Computed values

Calculations on the reaction Sn* + 4 F* + NMe3(g) → Sn vacancy + SnF4(NMe3)(g) at a top Sn atom (originally bonded to 5 O and 1 F) on fluorine-terminated rutile SnO2(110) at 9.3 F nm⁻² (1.29 nm² slab cell) with r2SCAN+rVV10 (remark: not checked against measurements; sensitive to the slab's thickness) yield an energy change of the overall reaction per etched atom of 4.31 eV.
Calculations on a w-Al0.67Sc0.33N(0001) capacitor (Mo(110) electrodes, shorted, V = 0) (8 cation planes thick, ordered alloy with zigzag chains of the rarer cation, bcc Mo strained to fit the film, single domain, with Ga in place of all the outermost cations at its top interface, polarized toward the top interface, planes counted from the interface that the polarization points away from) with r2SCAN+rVV10 (remark: not checked against measurements) yield a LDOS at EF (cation plane 1) of 0.040 per eV per cation, a LDOS at EF (cation plane 2) of 0.0042 per eV per cation, a LDOS at EF (cation plane 3) of 0.00054 per eV per cation, a LDOS at EF (cation plane 4) of 9.2e-05 per eV per cation, a LDOS at EF (cation plane 5) of 0.00023 per eV per cation and a LDOS at EF (cation plane 6) of 0.0015 per eV per cation.
With B3LYP-D4/C-PCM with no outer waters, we obtain for the [VO(H2PO4)(H3PO4)(OH)(H2O)2]⁺ cation in water (distorted octahedral, singlet, ligand bound by 2 phosphoryl O, protonated at phosphoryl O ×5; ligand, in any protonation state: phosphate) a maximum harmonic vibrational wavenumber of 3800 cm-1.
Calculations on CH3OH* → CH2OH* + H* on acac-precovered Mo(110) (2.3 acac/nm²) (1.75 nm² cell, acac: acetylacetonate) with rev-vdW-DF2 (remark: not checked against measurements; the layer has a lower arrangement that the search missed) yield an energy of reaction with all species adsorbed separately of -0.12 eV.
Calculations on Cu on Zn's site next to S on O's site in wurtzite ZnO in P63mc (charge 0, spin 1/2, about Cs symmetry) with DD-PBE0 on HSE06 geometries yield a N↑ − N↓ summed over all Cu atoms of 0.69 electrons, a N↑ − N↓ summed over all O atoms of 0.17 electrons, a N↑ − N↓ summed over all S atoms of 0.12 electrons and a N↑ − N↓ summed over all Zn atoms of 0.02 electrons.
Calculations on the reactant complex of the gas-phase protolysis HfCl4 + CH3CH2OH → Hf(CH3CH2O)Cl3 + HCl (singlet) with r2SCAN-D4//ωB97X-D3(BJ) (remark: not checked against measurements) yield an enthalpy relative to the separated reactants at 298 K of -82.2 kJ/mol.
With r2SCAN+rVV10, we obtain for OH-covered m-ZrO2(001) with 7.5 nm⁻² bridge-bonded OH, after one-for-one F-for-OH exchange of 5.6 OH nm⁻² (1.07 nm² slab cell) a mean net atomic charge (Bader) before modification, surface Zr that gains 1 added F neighbours of 2.66 e, a mean atoms-in-molecules (AIM) Bader charge after the modification for surface Zr having 1 added F in its coordination shell of 2.69 e, a mean Zr–O back-bond length before modification, for back bonds that stay intact, surface Zr bonded to 1 of the added F of 2.139 angstrom and a dbb(Zr–O), mean over intact back bonds, after modification, surface Zr bonded to 1 added F of 2.137 angstrom.
Calculations on the reaction H2S(g) → SH* + H* (dissociative adsorption; SH goes to the In atom and H to the As atom) at two bonded surface atoms (bare In and bare As) on clean InAs(110) surface (in-plane supercell area 1.57 nm²) with transition-state theory on r2SCAN+rVV10 (remark: this method missed its lab check on barriers) yield a decadic logarithm of the rate per available site in 1/s, from the gas phase over the barrier, at 1 Torr and 400 °C of 1.1, a decadic logarithm of the rate per available site in 1/s, from the gas phase over the barrier, at 1 Torr and 550 °C of 1.4, a decadic logarithm of the rate per available site in 1/s, from the gas phase over the barrier, at 1 Torr and 700 °C of 1.7, a log10[k(400 °C)/s⁻¹], starting from the adsorbed state of 6.0, a log10[k(550 °C)/s⁻¹], starting from the adsorbed state of 7.3 and a log10[k(700 °C)/s⁻¹], starting from the adsorbed state of 8.1.
With rev-vdW-DF2, we obtain for the band of the symmetric C-H stretch of CH3 bonded to C (4 modes per cell) at the reacting site after the step O-SiMe3* + [AlMe2(OiPr)]2 → O-Al2Me3(OiPr)2* + SiMe4 (earlier: SiMe3(NMe2) binds at O-H and loses NMe2 as HNMe2) on α-cristobalite SiO2(101) with a single-silanol density of 4.9 nm⁻² (1.6 nm² per periodic cell) (remark: not checked against measurements; the product may have lower forms) a surface-normal component of the infrared intensity per cell of 16 km/mol.
Calculations on In2O3 (Ia-3) doped with iodine to 4.8×10²⁰ cm⁻³ (1.04% of the oxygen sites) (periodically doped with neutral impurities, r2SCAN cell parameters from before doping, excluding SOC) with r2SCAN meta-GGA (remark: not checked against measurements) yield an rms electron–defect scattering matrix element of the dopant multiplied by supercell volume Ω, for q = 0.54 Å⁻¹ at 0.99 eV from the conduction band edge of 23 eV Å³.
Calculations on F on O's site in amorphous InGaZnO4 (at an O site originally bonded to Ga at 1.89 Å, Zn at 2.07 Å, In at 2.13 Å, Zn at 2.15 Å) with HSE06 hybrid DFT (remark: a learned potential made the glass; not checked against measurements; one site in one model) yield a Fermi level, counted upwards from the conduction band minimum, at which the ion takes two electrons and parts into a neutral O vacancy and a distant ion (charge +1) of 0.68 eV.
With HSE06 hybrid DFT, we obtain for vanadium replacing Y in cubic Y2O3 in Ia-3 (Y site surrounded by 6 O atoms averaging 2.28 Å away, m_tot(q = 0) = 2 μB, m_tot(q = -1) = 3 μB) (remark: the host also self-traps holes; such values missed their lab check) a 0 K emission peak width (FWHM) for capture of a VBM hole by the -1 charge state of 0.62 eV.
Calculations on initially bare α-MoO3(010), after adsorbing 10.8 HF per nm² (1.29 nm² cell) with HSE06//r2SCAN+rVV10 (remark: a rebuilt layer, which a real surface needn't reach; the slab may be too thin) yield a HOMO level of the slab's upper half relative to vacuum of -9.15 eV and a lowest empty level of the top half of the slab, measured from vacuum of -5.51 eV.
With optB88-vdW//rev-vdW-DF2, we obtain for *CH3N(CH3)CH(O)CHN(CH3)CH3 → *CH3N(CH2)CHCH(O)N(CH3)CH3 + *H over Co(0001) (remark: not checked against measurements) an energy of reaction with all species adsorbed separately of -0.07 eV.
Calculations on the gas-phase silylation Cu(P(CH3)3)Cp + SiH4 → Cu(P(CH3)3)(SiH3) + CpH with ωB97X-D3(BJ) yield a S(products) − S(reactants) at 298 K and 1 bar of 34.7 J/(mol K).
Calculations on interstitial C next to a vacancy of Ti in Al3Ti in I4/mmm (D022 structure) with RPBE (remark: not checked against measurements; probably only metastable against splitting into two defects) yield an E_f − E_f,min for C sites, Al-rich limit bounded by zero native defect formation energy of 0.83 eV, an E_f − E_f,min for C sites, Ti-rich limit bounded by zero native defect formation energy of 2.63 eV and a formation energy relative to the most stable C site, at the midpoint of the chemical potential range of 1.73 eV.
With DFT (PBEsol), we obtain for the band of the Al-N stretch of N bonded to Al and two C (one mode per cell) at the reacting site after the step Hf(NMe2)4 → Hf(NMe2)3* + NMe2* on pristine AlN(10-10) (0.9 nm² per periodic cell) (remark: not checked against measurements; the product may have lower forms; less sure, as it couples to atoms that were held) a surface-normal component of the infrared intensity per cell of 1.8 km/mol.
With transition-state theory with Eckart tunneling on r2SCAN-D4//ωB97X-D3(BJ), we obtain for the gas-phase oxidative addition Pt(CH2CHCH2)2 + SiHCl3 → PtH(CH2CHCH2)2(SiCl3) (remark: the same calculation in ωB97M-V missed its lab check on rates; may be far slower at low pressure) a base-10 logarithm of the limiting high-pressure rate constant k∞ in cm³ molecule⁻¹ s⁻¹ at 100 °C of -19.5, a base-10 logarithm of the limiting high-pressure rate constant k∞ in cm³ molecule⁻¹ s⁻¹ at 200 °C of -18.6, a base-10 logarithm of the limiting high-pressure rate constant k∞ in cm³ molecule⁻¹ s⁻¹ at 300 °C of -18.0 and a base-10 logarithm of the limiting high-pressure rate constant k∞ in cm³ molecule⁻¹ s⁻¹ at 400 °C of -17.6.
Calculations on Pca2₁ Hf0.5Zr0.5O2 with 6.25% La on cation sites and 3.12% H on anion sites (fully relaxed, single Hf15Zr15La2O62H2 SQS) with r2SCAN+rVV10 yield a volume per cation site of 34.10 Å^3 and an average polar distortion amplitude per anion, measured from the fluorite positions of 0.281 angstrom.
Calculations on interstitial oxygen in amorphous indium gallium zinc oxide (In:Ga:Zn = 4:2:3) (site whose q = 0 optimized structure is a peroxide, cation distances 1.91 Å (Zn) and 2.18 Å (In) for one O, 2.22, 2.28 and 2.31 Å (all In) for the other, n-type limit with EF at the CBM, ½O2 reservoir) with HISS (remark: a learned potential made the glass; not checked against measurements, and a related check on crystals missed; a single hole may be bound too weakly; one site in one model; a lower form of another sort isn't counted) yield a formation energy in charge state -1 of -0.19 eV.
Calculations on ZrCp(NMe2)3 adsorbed on a free monolayer of WS2 (intact molecule, surface coverage 0.72 nm^-2) with r2SCAN+rVV10 yield a slab deformation energy of 0.00 eV, an adsorbate preparation energy of 0.04 eV, an adsorbate-slab interaction energy, excluding deformation energies of -0.78 eV and a non-local van der Waals contribution to the adsorption energy of -0.64 eV.
With RPBE//r2SCAN+rVV10, we obtain for the reaction O-H* + GeCl4 → O-GeCl3* + HCl (first ligand exchange) on hydroxylated monoclinic HfO2(-111), with 2.3 terminal OH and 2.3 bridging OH per nm² (1.31 nm² cell) (remark: r2SCAN+rVV10 missed its lab check on barriers; other bonds change too; the path ends above the lowest product, and the step's own rise may be far lower; the saddle may be that of another motion) an overall energy barrier including desorption (largest rise from any state to a subsequent one) of 0.99 eV.
Calculations on near-interface oxygen vacancy in a-Y2O3/a-SiO2 (2.7 Å deep in the a-Y2O3 layer measured from interface 1, bonded to 4 Y) with HSE06 hybrid DFT (remark: one site in one model) yield a total spin moment in charge state -2 of 0.00 μB and a shortest Y···Y separation across the vacancy, charge state -2 of 3.62 angstrom.
With rev-vdW-DF2//r2SCAN+rVV10, we obtain for the reaction La(OiPr)3* → La vacancy + La(OiPr)3(g) at a top La atom (originally bonded to 9 F) on LaF3(0001) (1.33 nm² cell) (remark: not checked against measurements) a desorption energy (E_des) of the etch product of 5.91 eV.